{"formula": "(010)-oriented InAg2Sr2 surface", "sg": "C2/c", "case": "12.2 Å film", "xc": "rev-vdW-DF2", "near-Fermi-level density of states (DOS, window half-width ≈ 0.2 eV) [states/eV per atom]": 0.722}
{"formula": "(001)-oriented InPt8 surface", "sg": "I4/mmm", "case": "7.9 Å film", "xc": "DFT (PBEsol)", "near-Fermi-level density of states (DOS, window half-width ≈ 0.2 eV) [states/eV per atom]": 1.085}